With DFT-r2SCAN, we obtain for La3ScO6 (#206) a net magnetic moment of 0.00 μB per atom.

Calculations on K2NaAlAs2 (#72) with DFT-r2SCAN yield a net magnetic moment of 0.00 μB per atom.